DFT results

Ga7AlAs8 (F-43m, No. 216), Ni_Ga, ordered compound, not a random alloy, Wyckoff site 4a, 4 × As at d_avg = 2.46 Å
functional: DD-RSH-CAM
remark: a further charge may be stable; this method missed its lab check
most positive stable charge: 0.00 e
lowest stable defect charge state: -1 e

hydroxylated m-HfO2(001) slab with 7.6 bridge-bonded OH per nm² of surface, surface Hf atom (bonded to 6 O, and to F of the adsorbate; 1.5 Å below the adsorbate-free surface's top heavy atom) beside reacted MoF6 (split into F5MoO (with O from the slab, on Hf) and F (on Hf)), θ = 0.95 nm⁻²
functional: r²SCAN on r²SCAN+rVV10 geometries
remark: other products may be lower
Hf Bader charge (ground state): 2.68 e
QTAIM charge of Hf in the presence of the core hole, including the hole's charge: 2.84 e